DFT results

Within r2SCAN+rVV10, a vacuum-separated Hf0.5Zr0.5O2 (101) slab containing 8 cation planes and constructed from the non-centrosymmetric orthorhombic structure (space group Pca2_1) (polarized along c, alternating planes of hafnium and zirconium, 2 oxygen per 37 Å² of each face exchanged for 2 fluorine apiece) (remark: not checked against measurements; includes the effect of the field from its faces' net charge; it may have no barrier to the lower form; only metastable) is found to have an area-normalized excess energy ΔE/2A (average of both faces, relative to the crystal and free HF and H2O at 0 K) of -0.171 J m⁻², an energy with respect to the bulk monoclinic (P21/c) phase and isolated HF and H2O molecules at 0 K of -10.5 meV per cation and an energy relative to the most stable structure found for this film of 49 meV per cation.